Calculated properties

- tetragonal SnBiBa<sub>3</sub>O<sub>4</sub> (P4/nmm): r2SCAN ΔH<sub>f</sub> -2.1 eV atom⁻¹
- trigonal Zn<sub>3</sub>Hf (P-3m1): r2SCAN ρ<sub>calc</sub> 9.75 g/cm³, energy above the convex hull of competing phases 24 meV/atom, atomization energy per atom 2.91 eV atom⁻¹, electronic density of states at the Fermi level N(E<sub>F</sub>) 0.50 per eV per atom
- Li3In3Sn5 (R3m): r²SCAN+rVV10 V/N 27 A^3/atom
- cubic Fe<sub>16</sub>Ti<sub>3</sub>Zr<sub>4</sub>Sc (P-43m): PBEsol net spin moment 0.9 μB per atom